DFT results

We ran PBEsol on tetragonal LaAgOSe (P4/nmm) and found that its energy of formation is -2.06 eV per atom.
When rhombohedral Ga3Al2As2Sb3 (R3m) is calculated with SevenNet-0 (machine-learned potential), the energy of formation is -0.26 eV per atom.
We ran vdW-DF3-opt1 on cubic intermetallic Ag3Cu (Pm-3m) and found that its energy of formation is 0.08 eV per atom.
When tetragonal Cu2PSe4 (I-42m) is calculated with MS1 (remark: doubtful: it includes the strain energy of another functional's geometry), the energy of formation is -0.08 eV per atom.
We ran PET-OMat-S (machine-learned potential) on Ta4WCr (P4/mmm) and found that its energy of formation is -0.03 eV per atom.
We ran r²SCAN on trigonal diyttrium carbide (P-3m1) and found that its energy of formation is -0.44 eV per atom.
When ScSbS2F2 (Pmn21) is calculated with rVV10, the energy of formation is -2.12 eV per atom.
When BaLaZn4 (P6/mmm) is calculated with AM05, the energy of formation is -0.26 eV per atom.
We ran PBEsol on orthorhombic HfZrCN (Pmn21) and found that its energy of formation is -1.03 eV per atom.
We ran r²SCAN on TiNiCuAl (F-43m) and found that its energy of formation is -0.51 eV per atom.
When orthorhombic intermetallic TiWRhAl3 (Amm2) is calculated with HSE06, the energy of formation is -0.51 eV per atom.
When orthorhombic vanadium molybdenum phosphide VMoP2 (Imm2) is calculated with HSE06 (remark: doubtful: it includes the strain energy of another functional's geometry), the energy of formation is -0.84 eV per atom.
When orthorhombic intermetallic LaYPd2 (Amm2) is calculated with GAM (remark: doubtful: it relaxed to a cell whose proportions differ from the given one's by over 8%), the energy of formation is -0.61 eV per atom.
We ran PBEsol on tetragonal Cd2SiS4 (I-42m) and found that its energy of formation is -0.67 eV per atom.
We ran PBEsol on tetragonal intermetallic Ti4NiPd (P4/mmm) and found that its energy of formation is -0.39 eV per atom.
When orthorhombic intermetallic Pt2CuZn (Pmm2) is calculated with rMS-RPBEl, the energy of formation is -0.28 eV per atom.
We ran PBEsol on orthorhombic zirconium niobium nitride Zr3NbN4 (Pmm2) and found that its energy of formation is -1.73 eV per atom.
When HfMo2C2N (P3m1) is calculated with TPSS (remark: doubtful: it includes the strain energy of another functional's geometry), the energy of formation is -0.50 eV per atom.
When rhombohedral MgIn2SiO6 (R-3) is calculated with RPA@r²SCAN, the energy of formation is -2.35 eV per atom.
We ran LDA on Au2AgGa (R-3m) and found that its energy of formation is -0.07 eV per atom.
We ran HSE06 on monoclinic rubidium tin hydride RbSnH (P21/m) and found that its energy of formation is -0.20 eV per atom.
When tetragonal intermetallic ZrTiNbAu (P4mm) is calculated with HSE06, the energy of formation is -0.23 eV per atom.
We ran r²SCAN+D3(BJ) on CsRbHgGeSe4 (I-4) (remark: doubtful: it includes the strain energy of another functional's geometry) and found that its energy of formation is -0.82 eV per atom.
When orthorhombic niobium boride Nb2B3 (Imm2) is calculated with r²SCAN, the energy of formation is -0.59 eV per atom.